When splitting of Si(OH)2F–CH3 (a cluster mimicking low-k organosilica) at the Si–C bond by HF2⁻ under aqueous conditions (extra explicit H2O: 3, etchant: 1 mol/L, pathway: direct, no adduct) is calculated with r2SCAN-D4/SMD//B3LYP-D4 (remark: this method missed its lab check; the change with temperature is unreliable), the lg(k/s⁻¹) per bond from Eyring theory at 80 °C and c(etchant) = 1 mol/L is -7.4.
When a top Y atom (originally bonded to 8 F) carrying 3 OCH3 (the surface has 3 F fewer) on YF3(010) (1.66 nm² cell) is calculated with r2SCAN+rVV10 (remark: a state may be metastable), the Bader charge on Y is 2.37 e, the net Bader charge of all ligands is -2.21 e, the outward relaxation of the Y atom is 0.04 angstrom, the bond length from the Y atom to its nearest bonded surface atom is 2.27 angstrom and the N_b(Y–surface), remaining is 5.
We ran r2SCAN+rVV10//rev-vdW-DF2 on the dissociation of adsorbed Ir(PF3) into adsorbed Ir and adsorbed PF3 on the mixed Al/Ir-terminated IrAl(110) surface (remark: this method puts whole depositions too far uphill) and found that its energy change of the surface reaction, each species adsorbed on its own is -0.02 eV.
We ran scalar-relativistic r2SCAN on an isolated neutral Mo–Bi atom pair (lowest-energy state found, μ > 0 for Bi(δ+) polarity) and found that its dipole moment at a separation of 1.5 Å is 0.26 D, its dipole moment at a separation of 1.6 Å is -0.13 D, its dipole moment at a separation of 1.8 Å is -1.76 D, its dipole moment at a separation of 2 Å is -2.31 D, its dipole moment at a separation of 2.2 Å is -2.62 D and its dipole moment at a separation of 2.4 Å is -2.75 D.
When the gas-phase dissociation In(acac)3⁺ → In(acac)2 + acac⁺ (rearranged) (acac: acetylacetonato) is calculated with ωB97M-V//ωB97X-D3(BJ) (remark: not checked against measurements), the energy of dissociation at 0 K is 4.59 eV.
When an In atom (bonded to 5 O; to 6 O without the defect; 2.09 Å from the defect) at an O vacancy (charge 0; the missing O was bonded to 3 In and 1 Ga; nearest metals In at 1.5 Å, In at 2.1 Å, Ga at 2.5 Å, In at 2.8 Å and Ga at 3.5 Å) in non-crystalline InGaZnO4 is calculated with LAK on r2SCAN geometries (remark: such values missed their lab check, which had only other elements; a learned potential made the glass), the indium-115 quadrupolar coupling C_Q is 189 MHz.
When water attack facilitated by H3PO4(aq) on the SiN_x model cluster Si(NH2)2F-N(SiH3)2 with rupture of the Si–N bond (associative attack at 1 molar etchant, with 3 more water molecules included explicitly) is calculated with ωB97M-V/SMD//B3LYP-D4 (remark: this method missed its lab check; the change with temperature is unreliable; ωB97M-V's Si-N barriers are far below those from measured etch rates), the Gibbs free energy barrier at 80 °C (largest rise from the reactants or any preceding minimum) is 37.1 kJ/mol, the lg(k/s⁻¹) per bond from Eyring theory at 80 °C and c(etchant) = 1 mol/L is 7.4, the Gibbs free energy barrier at 160 °C (largest rise from the reactants or any preceding minimum) is 53.2 kJ/mol and the lg(k/s⁻¹) per bond from Eyring theory at 160 °C and c(etchant) = 1 mol/L is 6.5.
When the reaction CCN* → CN* + C* on Si-terminated tetragonal WSi2(112) is calculated with rev-vdW-DF2, the stretched C–C distance of the dissociating bond in the transition state is 2.08 angstrom, the magnitude of the imaginary frequency at the transition state in the rigid-slab approximation is 283 cm⁻¹, the total net Bader charge of the adsorbed species in the TS geometry is -2.61 e and the ZPE correction to the forward barrier is -0.06 eV.